Simulation summary

[rev-vdW-DF2//r2SCAN+rVV10] a-Ta2O5 (4.7 OH/nm²), reaction O-H* + MoO2Cl2 → O-MoOCl2(OH)*, 1.27 nm² surface unit cell (remark: r2SCAN+rVV10 missed its lab check on barriers; a lower path may exist; a proton moves first, over the path's highest saddle; one patch of a glass that a learned potential made; other bonds change too; the slab has a lower form): transition-state energy (relative to the separated reactants, after a proton's move) = -1.43 eV
[rev-vdW-DF2 on r2SCAN+rVV10 geometries] SiOCN glass (H atomic fraction 11%, model stoichiometry Si40O40N18C10H14), reaction Si-C + HF → Si-F + H-C of one molecule with one Si-C bond, at one 1.98 Å bond picked for a low transition state, with the attacked Si bonded to 2 O, 1 N and 1 C, and the leaving C to 2 H and 2 Si at angles of 97°, 109° and 140° to the bond (remark: barely checked against measurements; the glass is a bond-switching model; probably about 0.2 eV too low, to judge by coupled cluster on molecules): saddle-point energy (isolated molecule + pristine glass taken as zero) = 0.72 eV, ΔE‡ relative to the molecule's lowest minimum beside the bond = 1.26 eV
[PBE0-D3(BJ) on r2SCAN+rVV10 geometries] GeS2 in the amorphous state, reaction Ge-S + H2O → Ge-OH + H-S of one molecule with one Ge-S bond, one typical bond, r = 2.23 Å, θ(Ge–S–Ge) = 109°, nearest neighbors of attacked Ge: 4 S, of leaving S: 2 Ge (remark: barely checked against measurements; a learned potential made the glass; probably about 0.2 eV too low, to judge by coupled cluster on molecules): saddle-point energy (isolated molecule + pristine glass taken as zero) = 0.88 eV
[rev-vdW-DF2//r2SCAN+rVV10] Cu (111), bare, reaction [CH3S]* + Ru(tmm)(CO)3 → [CH3S]Ru(tmm)(CO)2* + CO (Ru(tmm)(CO)3 = tricarbonyl(trimethylenemethane)ruthenium) at a full inhibitor layer of methanethiol (bound by MeSH → CH3S* + ½ H2; 6.1 per nm²), less one molecule per cell,, 1.48 nm² surface unit cell (remark: not checked against measurements; an unconfirmed saddle): apparent barrier (transition state vs. separated reactants) = 1.13 eV, Ea from the adsorbed state = 1.83 eV